BCl3 adsorbed on hydroxylated α-Al2O3(1-102), with 4.1 terminal OH and 4.1 bridging OH per nm², adsorbed as the whole molecule, 0.82 per square nanometre by r2SCAN+rVV10 -> shortest bond from adsorbate Cl to surface Al 2.46 Å, shortest bond from adsorbate B to surface O 1.46 Å, shortest hydrogen bond (O-H···Cl, from the surface's H to the acceptor) 2.28 Å, largest change in B-Cl bond length on adsorption 0.192 Å